DFT results

chlorinated HfO2(-111) (monoclinic) with 2.3 terminal Cl and 6.9 bridging Cl per square nanometre, recoil ejection of O from the surface, 25° off-normal (outward) kick at a random open azimuth to the O with 3 O-Hf bonds to the surface, height 2.20 Å below the highest atom, 11.75 eV, one trajectory, 1.31 nm² cell, 0 K / r2SCAN molecular dynamics / spin moment inside the atomic spheres of the oxygen at 5.37 fs: 0.00 μB / spin moment inside the atomic spheres of the oxygen at 10.55 fs: 0.00 μB / spin moment inside the atomic spheres of the oxygen at 17.28 fs: 0.71 μB / spin moment inside the atomic spheres of the oxygen at 27.72 fs: 0.96 μB / spin moment inside the atomic spheres of the oxygen at 42.41 fs: 1.23 μB / spin moment inside the atomic spheres of the oxygen at 54.99 fs: 1.39 μB